Ba3Li3CdAu4 in Cm, on the lattice of Ba3Mg3CdAu4 by WC -> density of states within about 0.4 eV of the Fermi energy 0.511 states/eV per atom